Computed values

Compound & Case & Functional & Remark & Result \\
\hline
a-Al$_2$O$_3$ with OH coverage of 7.2 nm⁻² & surface O atom (bonded to 3 Al; 3.3 Å below the adsorbate-free surface's top heavy atom) beside intact adsorbed CF2, coverage 0.90 per nm² & HSE06 ΔSCF on r²SCAN+rVV10 geometries & its lab check passed, but had no case like this; one small patch, and a learned potential made the glass; the surface is metastable, as it has a lower form; at best metastable, as a reacted form is lower; a bond of the surface opens & O 1s core ionization energy (relative to the vacuum level of the surface with no adsorbate, calibrated using one experimental peak) 536.92 eV; O 1s core-level shift with respect to the substrate line 0.93 eV \\
α-cristobalite SiO$_2$(101) with 4.9 Q³ silanols/nm² & surface O atom (bonded to Si, and to Hf of the adsorbate; 0.3 Å below the adsorbate-free surface's top heavy atom) beside the adsorbed product of the step O-Hf(C5H5)2Cl* + H2O → O-Hf(C5H5)2(OH)* + HCl (earlier: HfCp2Cl2 binds at O-H and loses Cl as HCl), coverage 0.61 per nm² & r²SCAN ΔSCF on r²SCAN+rVV10 geometries & its lab check passed, but had no case like this; the product may have lower forms & O 1s core ionization energy (relative to the vacuum level of the surface with no adsorbate, calibrated using one experimental peak) 536.44 eV; O 1s core-level shift with respect to the substrate line -1.53 eV; O 1s core-level shift excluding final-state screening, relative to the same line of the substrate -0.80 eV; final-state term of ΔE$_B$(O 1s) relative to the substrate peak -0.73 eV \\
bare (001) surface of monoclinic HfO$_2$ & O atom (bonded to C, and to Hf of the surface) of intact adsorbed acetic acid, coverage 0.95 per nm² & HSE06 ΔSCF on r²SCAN+rVV10 geometries & its lab check passed, but had no case like this; the surface is metastable, as it has a lower form; at best metastable, as a reacted form is lower; a bond of the surface opens & O 1s core ionization energy (relative to the vacuum level of the surface with no adsorbate, calibrated using one experimental peak) 537.24 eV; O 1s core-level shift with respect to the substrate line 1.20 eV \\